Computed values

HSE06+D3(BJ) predicts that the O interstitial near the amorphous SiO2/monolayer MoS2 interface (7.8 Å into the amorphous SiO2 from interface 2, bonded to 1 O + 1 Si at charge 0, bonded to 2 Si at charge -2) (remark: one site in one model; this method missed its lab check) has a (0/-2) charge transition level above the VBM of monolayer MoS2 of 1.03 eV, a (0/-2) transition level below the conduction band minimum of monolayer MoS2 of 1.09 eV, a 0/-2 trap level above the valence band edge of amorphous SiO2 of 3.77 eV and an E_CBM(a-SiO2) − ε(0/-2) of 3.70 eV.